Simulation summary

formula  symmetry  functional  density of states within about 0.2 eV of the Fermi energy [states/eV per atom]  Fermi velocity averaged over the Fermi surface [10⁵ m/s]  VRH shear modulus G [GPa]  modulus of elasticity (Hill average) [GPa]  ν_VRH  longitudinal wave velocity of the polycrystalline aggregate [km/s]
orthorhombic CuCr3  No. 65  PBEsol  0.824  3.710  86.38  231.8  0.342  6.650